First-principles data

Formula  Case  Method  Remark  Result
α-cristobalite SiO2(101) with 4.9 single silanols per nm²  band of the torsion of OH bonded to Si (one mode per cell) at the reacting site after the step O-H* + SiPh(OMe)3 → O-SiPh(OMe)2* + MeOH, 1.6 nm² cell  r²SCAN+rVV10  such values missed their lab check in r2SCAN+rVV10; the product may have lower forms  harmonic wavenumber 829 cm-1
hydroxylated (-111) surface of monoclinic HfO2 with 2.3 terminal OH/nm² and 2.3 bridging OH/nm²  band of the O-H stretch of hydrogen-bonded OH bonded to two Hf (one mode per cell) at the reacting site after the step O-H* + ZrCl4 → O-ZrCl3* + HCl, cell covering 1.3 square nanometres  rev-vdW-DF2  such values missed their lab check in r2SCAN+rVV10; the product may have lower forms  harmonic wavenumber 2903 cm-1
Ru(0001), with a quarter layer of O in hcp hollows (2×2)  band of the bend of CH bonded to two C and Ru (the 5th highest in wavenumber of 5 such; one mode per cell) at the reacting site after the step RuCp2 → C10H9Ru* + H* (RuCp2 dissociates at a C-H bond of a ring), 1.0 nm² cell  GGA-PBEsol  such values missed their lab check in r2SCAN+rVV10; the product may have lower forms  harmonic wavenumber 778 cm-1
H/Si(001)-(2×1) (fully covered apart from the reacting sites)  band of the Ge-Si stretch of SiH3 bonded to Ge (one mode per cell) at the reacting site after the step Si2H6(g) → SiH3* + SiH3* (at neighbouring atoms of two dimers in one row (bare Si and bare Ge)), cell covering 2.4 square nanometres  r²SCAN+rVV10  the product may have lower forms; less sure, as it couples to atoms that were held  harmonic wavenumber 349 cm-1; harmonic wavenumber with D in place of H 337 cm-1
β-Si3N4(0001) with 6.0 NH2 and 6.0 NH per nm²  band of the antisymmetric Si-N stretch of N bonded to Hf and two Si (one mode per cell) at the reacting site after the step N-HfCl3* + N2H4 → N-HfCl2(NHNH2)* + HCl (earlier: HfCl4 binds at N-H and loses Cl as HCl), 1.5 nm² cell  rev-vdW-DF2  such values missed their lab check in r2SCAN+rVV10; the product may have lower forms  harmonic wavenumber 1024 cm-1